Computed values

r2SCAN+rVV10 gives RbAuBr$_4$ (P2$_1$/c, No. 14) a conduction-band effective mass 9° off the bc-plane normal of 1.6 m_0, an electron mass parallel to the b-axis of 6.2 m_0 and an electron mass 9° off the c-axis of 24 m_0. r2SCAN+U gives tavorite-type LiV(PO$_4$)F an electron effective mass along a of 2.2 m_0 and an electron effective mass at 2° from the normal to the ac plane of 37 m_0. r2SCAN+rVV10 predicts that Cs3ScNp2Te6 (C2/m) has an electron mass parallel to the b-axis of 0.37 m_0, a conduction-band effective mass 6° off the bc-plane normal of 0.50 m_0 and an electron mass 6° off the c-axis of 0.79 m_0. r2SCAN predicts that KLiO (Cmce, No. 64) has an electron effective mass along a of 0.39 m_0, an electron mass parallel to the b-axis of 0.54 m_0 and an electron effective mass along [001] of 0.55 m_0. r2SCAN gives MgO (P6$_3$/mmc, No. 194) a m$_e$* in the ab plane of 0.39 m_0 and an electron effective mass along [001] of 0.63 m_0. r2SCAN+rVV10 predicts that C$_7$H$_{13}$NO$_8$ (P2$_1$, No. 4) has an electron mass 7° off the c-axis of 4.1 m_0 and a conduction-band effective mass 7° off the bc-plane normal of 10 m_0. r2SCAN+U predicts that Sr$_2$NbVO$_6$ (C2/m, No. 12) has an electron mass parallel to the b-axis of 0.59 m_0 and an electron effective mass along [001] of 0.59 m_0. r2SCAN+rVV10 predicts that PaI$_4$F (I4/m, No. 87) has an electron effective mass along [001] of 24 m_0.